Calculated properties

Q: What does Boltzmann equation in PET-OMat, on a structure that the potential relaxed and DFT didn't give for NaNi3O6 (Cmcm) (temperature: 300) (remark: without scattering by spins)?
A: The lattice thermal conductivity along the b axis at 300 K from the Boltzmann transport equation with a machine-learning potential is 9.64 W/(m·K) and the c-axis κ_lat at 300 K from Boltzmann transport with a machine-learned force field is 0.96 W/(m·K).